DFT results

At the PBEsol level, antiperovskite Mn3GaC (Pm-3m) (spins ferromagnetic) shows a density of states N(E) averaged over approximately E_F ± 0.4 eV of 0.871 states/eV per atom, a spin polarization P close to the Fermi level of -28.20 % and a maximum local spin moment of 1.179 μB. As measured, Mn3GaC (cubic perovskite type, Pm-3m) has an ordered moment of 1.8 μB (for Mn, 4.2 K, antiferromagnetic state, neutron diffraction). According to PBE+D3(BJ), WZrS3Se (P3m1) has a formation enthalpy of -1.02 eV/atom. At the PBE level, TlInP2 (R3m) (-2% biaxial strain in the (11-20) plane) shows a unit-cell edge length a of 4.220 Å, a lattice constant c of 20.48 Å, a crystallographic density D_x of 5.911 g cm⁻³, an average distance from each atom to its closest neighbor of 2.567 Å, a distance from phosphorus to the closest atom in its first coordination shell of 2.552 Å and a maximum first-shell P–neighbour separation r_max of 2.614 Å. At the MACE-MPA-0 (machine-learned potential) level, cadmium metastannate (CdSnO3) (Cm) (+1% biaxial strain in the (100) plane) shows a mean atomic volume of 13.3 Å³ per atom.